neutral Rb atom interacting with a neutral Ir atom in vacuum, lowest electronic state found, head-on collision, vs. center-of-mass energy by scalar-relativistic ωB97M-V (remark: not checked against measurements) → internuclear separation at closest approach for E = 300 eV 0.944 angstrom, internuclear separation at closest approach for E = 1000 eV 0.702 angstrom, internuclear separation at closest approach for E = 3000 eV 0.516 angstrom
Sc in place of Al at the 180° domain wall on (10-10) in wurtzite AlN, the zigzag inversion boundary IDB*, charge 0, one defect per 185 Å² of wall, wall moving held flat by r²SCAN+rVV10 (remark: not checked against measurements) → energy barrier for the domain wall to step through the defect in the easier direction 5.912 eV, activation energy for the domain wall to step through the defect (harder direction) 6.046 eV, overall activation energy for the domain wall to cross the defect, easier direction 6.121 eV, Ea for domain-wall motion past the defect (overall, hard direction) 6.132 eV, pristine-wall migration barrier for the same area of wall 6.034 eV
OH/NH-covered β-Si₃N₄(0001), with 6.0 OH nm⁻² and 6.0 NH nm⁻², reaction O-H* + RuO4 → O-RuO3(OH)*, slab cell with a surface area of 1.50 nm² by HSE06-D3(BJ)//r²SCAN+rVV10 (remark: r2SCAN+rVV10 missed its lab check on barriers; its electronic state is in doubt; the slab has a lower form) → activation barrier from the adsorbed state 1.55 eV, ETS − E(separated reactants) 1.06 eV
HfSiO4 (space group I41/amd), F on O's site next to interstitial H, charge 0, C1 symmetry by r²SCAN → H–Si bond length at the defect (96-site supercell, single k-point) 1.452 angstrom, F–H bond length at the defect (96-site supercell, single k-point) 2.017 angstrom, net integrated spin magnetization 0 μ_B
perovskite-phase SrTiO₃ with Ba occupying 4 of the Sr sites in 8 formula units, one quasi-random cell, (001) film at +3% biaxial strain, space group Ama2, pseudocubic axes a ≤ b by GGA-PBEsol (remark: the same calculation in r2SCAN+rVV10 missed its lab check; for one orientation of the dopants; the cell is polar, so this may be a frozen ferroelectric's response; r2SCAN+rVV10 missed a lab check of how strain shifts anatase's soft mode; omits the quantum motion that keeps real SrTiO3 non-polar) → soft phonon frequency for polarization along a 130 cm-1, soft-mode frequency (E ∥ b) 130 cm-1, soft-mode frequency along the c axis 142 cm-1, soft-mode fraction of the ionic dielectric constant along a 0.22, soft-mode fraction of the ionic dielectric tensor component ε_ion,bb 0.22, soft-mode fraction of the ionic dielectric tensor component ε_ion,cc 0.26
amorphous In-Ga oxide (In:Ga = 3:1), O atom (bonded to 3 Ga; 3.10 Å from the defect) at an O vacancy (charge +2; the missing O was bonded to 1 In and 2 Ga; nearest metals Ga at 2.1 Å, In at 2.3 Å, Ga at 2.8 Å, In at 3.4 Å and Ga at 3.4 Å) by r²SCAN (remark: not checked against measurements; a learned potential made the glass; includes a lasting rearrangement of the glass; without the cell's charged background, about 0.2 eV higher per unit of positive charge; with the core hole its sign may differ) → O 1s binding energy shift without final-state effects, relative to the O average in the defect-free film 0.34 eV, initial-state O 1s core-level binding energy shift relative to the same atom in the defect-free structure 0.31 eV
(2×2)-O/Ru(0001) (0.25 ML, hcp hollow), F atom (in CF; bonded to C) of reacted CF2 (split into CF (on Ru) and F (on Ru)), θ = 0.99 nm⁻² by RPBE ΔSCF on r²SCAN+rVV10 geometries (remark: not checked against measurements; other products may be lower) → chemical shift of the fluorine 1s binding energy relative to fluorine bonded to carbon in CF₂ vapour, corrected by adding the work function of the adsorbate-free surface -4.52 eV
fluorinated monoclinic HfO2(001), with 7.6 bridging F per nm², surface F atom (bonded to 2 Hf; level with the surface's top heavy atom; one of 4 alike) by r²SCAN ΔSCF on r²SCAN+rVV10 geometries (remark: its lab check passed, but had no case like this; one of several forms of this termination; the surface is metastable, as it has a lower form) → fluorine 1s ionisation energy referred to the vacuum level and calibrated against one measured line 690.91 eV
diamond cubic elemental silicon (space group Fd-3m), substitutional B complexed with substitutional Pt (B_Si–Pt_Si), q = 0, S = 1/2, approximately C_3v symmetry by PBEsol on HSE06 geometries → spin population summed over all B atoms 0.18 electrons, spin population summed over all Pt atoms 0.11 electrons, spin population summed over all Si atoms 0.70 electrons
clean (110) surface of tungsten, reaction [C5HF6O2]* + Mo(CO)6 → [C5HF6O2]Mo(CO)5* + CO at a full inhibitor layer of hexafluoroacetylacetone (enol) (bound by Hhfac → C5HO2F6* + ½ H2; 2.0 per nm²), slab cell with a surface area of 1.48 nm² by r²SCAN+rVV10 (remark: not checked against measurements; other bonds change too) → overall energy change of reaction from isolated reactants to isolated products -0.94 eV
gas-phase reaction P(iPr)Cl2 → PCl2 + iPr by a collision-limit estimate on ωB97M(2)//PBE0-D3(BJ) (remark: not checked against measurements) → log10 of the upper limit to the high-pressure-limit rate constant (s⁻¹) at 200 °C -11.8, log10 of the upper limit to the high-pressure-limit rate constant (s⁻¹) at 300 °C -6.3, log10 of the upper limit to the high-pressure-limit rate constant (s⁻¹) at 400 °C -2.4
an isolated pair of neutral Ag and La atoms, lowest electronic state found, head-on collision, by centre-of-mass energy by scalar-relativistic CCSD(T) (remark: not checked against measurements) → internuclear separation at closest approach for E = 1 eV 2.148 angstrom, internuclear separation at closest approach for E = 3 eV 2.010 angstrom, internuclear separation at closest approach for E = 100 eV 1.221 angstrom, internuclear separation at closest approach for E = 300 eV 0.983 angstrom, internuclear separation at closest approach for E = 1000 eV 0.728 angstrom
gas-phase reaction InMe(OMe)2 → In(OMe)2 + Me by ωB97M-V//PBE0-D3(BJ) (remark: not checked against measurements) → bond-breaking enthalpy at 298 K 262.9 kJ mol⁻¹, ΔG (298 K, 1 bar) 222 kJ mol⁻¹, ΔG (500 K, 1 bar) 193 kJ mol⁻¹, ΔG (700 K, 1 bar) 164 kJ mol⁻¹
the reaction Ti(NH2)I4* → Ti(NH2)I3* + I* on N/Ti-terminated TiN(100) by rev-vdW-DF2 (remark: this method puts whole depositions too far uphill) → ΔEr (each adsorbed species calculated separately) -1.08 eV
α-cristobalite SiO2(101) with 4.9 single silanols per nm², etch step (*O)Si(OH)3 + H2O(g) + H2O(g) → *OH + H2O(g) + Si(OH)4(g) (H2O breaking the last Si-O back bond, with a second H2O as the proton's relay; once the site has reacted with 2 H2O), 1.63 nm² cell by rev-vdW-DF2//r²SCAN+rVV10 (remark: r2SCAN+rVV10 missed its lab check on barriers; a higher saddle may lie on the way; the saddle covers only a later part of the step) → activation energy from the adsorbed state 2.37 eV, transition-state energy vs. reactants at infinite separation 0.94 eV
an isolated pair of neutral Te and Lu atoms, lowest electronic state found, relative to the separate atoms by scalar-relativistic LDA (remark: not checked against measurements) → interatomic potential energy U(r) at r = 0.4 Å 8102.2 eV, interatomic potential energy U(r) at r = 0.45 Å 5564.1 eV, interatomic potential energy U(r) at r = 0.5 Å 3939.4 eV, interatomic potential energy U(r) at r = 0.6 Å 2130.8 eV, interatomic potential energy U(r) at r = 0.7 Å 1214.6 eV, interatomic potential energy U(r) at r = 0.8 Å 713.3 eV
neutral Ti atom interacting with a neutral Se atom in vacuum, most stable electronic state found, E = 0 for the dissociated atoms by scalar-relativistic r²SCAN (remark: not checked against measurements; r2SCAN's free Ti atom has a configuration that isn't the lowest in CCSD(T)) → interatomic potential energy U(r) at r = 0.9 Å 177.3 eV, interatomic potential energy U(r) at r = 1 Å 113.1 eV, interatomic potential energy U(r) at r = 1.1 Å 71.84 eV, interatomic potential energy U(r) at r = 1.2 Å 45.78 eV, interatomic potential energy U(r) at r = 1.3 Å 29.30 eV, interatomic potential energy U(r) at r = 1.4 Å 18.06 eV
interstitially incorporated H₂ molecule in amorphous InGaZnO₄ prepared by melt quenching at 270 K/ps, mean across sites adjacent to voids by HSE06 (relaxed in HSE06) + transition-state theory with r²SCAN prefactors (remark: a learned potential made the glass; not checked against measurements) → log10 of the lowest-barrier hop rate per second, H₂ → H on metal + hydroxyl, charge 0, 100 °C 6.3, log10 of the lowest-barrier hop rate per second, H₂ → H on metal + hydroxyl, charge 0, 250 °C 7.9, log10 of the lowest-barrier hop rate per second, H₂ → H on metal + hydroxyl, charge 0, 400 °C 8.7
a-SiOCN (11 at.% H, Si₄₀O₄₀N₁₈C₁₀H₁₄ supercell), reaction Si-C + H2 → Si-H + H-C of one molecule with one Si-C bond, at one 1.98 Å bond picked for a low product, with the attacked Si bonded to 3 O and 1 C, and the leaving C to 2 H and 2 Si at angles of 101°, 102° and 140° to the bond, at the transition state by r²SCAN+rVV10 (remark: the glass is a bond-switching model; other bonds change too) → imaginary frequency (rest of the glass fixed) 1313 cm-1, r(Si_attacked–C_leaving) 2.44 angstrom, Si–H attack distance (target atom to the attacking atom of the molecule) 1.69 angstrom, H–H separation between the attacking and transferring atoms of the molecule 0.98 angstrom, distance between the leaving-group carbon and the transferring hydrogen 1.56 angstrom
bare alpha-Al₂O₃ (0001), C atom (bonded to H, 2 C and Co; one of 5 alike) of intact adsorbed CoCp(CO)2, θ = 0.73 nm⁻² by PBEsol ΔSCF on r²SCAN+rVV10 geometries (remark: not checked against measurements) → core-level C 1s binding-energy shift (relative to C bonded to H, 2 C and Co in gaseous CoCp(CO)2) -0.17 eV
reaction C2H5* → C2H4* + H* on Al-terminated θ-CuAl2(001) precovered with 4.1 C2H5 per nm², lateral cell area: 1.46 nm² by optB88-vdW//rev-vdW-DF2 (remark: the same calculation in rev-vdW-DF2 missed its lab check on clean surfaces' barriers; the surface itself rearranges) → activation energy from the adsorbed reactant 1.37 eV, transition-state energy relative to the separately adsorbed products 1.19 eV, ΔΔE_TS (covered − clean, each vs. gas phase) 0.12 eV
ZrO₂ (polar orthorhombic Pca2₁) doped with Al on 6.25% of the cation sublattice and charge-balanced by vacancies on 1.56% of O sites, biaxially strained (-1%) (001) film, single Zr₃₀Al₂O₆₃ SQS, coherent polarization reversal through the tetragonal structure by r²SCAN+rVV10 (remark: this method missed its lab check; real films switch at far lower fields) → intrinsic switching field from the maximum slope of the energy path, forward 10.2 MV/cm, intrinsic switching field from the maximum slope of the energy path, backward 5.9 MV/cm
free-standing ZrO₂ slab (parent phase: monoclinic P21/c, orientation: (010), cation layers: 6), 1 HCl adsorbed on each surface per 27 Å² cell by r²SCAN on r²SCAN+rVV10 geometries (remark: not checked against measurements) → specific surface energy (mean of both faces, relative to the crystal and free HCl at 0 K) 0.72 J m⁻², E − E_ref (ref.: bulk monoclinic P21/c with isolated HCl at 0 K) 200.5 meV per cation, binding energy per adsorbed HCl relative to the pristine film (negative for favorable binding) -1.118 eV
non-crystalline HfO₂ confined between the (001) faces of two Ti₃AlC electrodes, Al atom (bonded to 8 Ti at 2.65 to 2.92 Å; in the electrode's outer plane) in a stack by r²SCAN ΔSCF (remark: atoms' shifts narrowly missed their lab check; one small model of the interface; the stack's own moments are left out; the frozen core made Al's shifts 12% off in test molecules) → Al 2p core-level shift relative to the mean binding energy inside the electrode -0.40 eV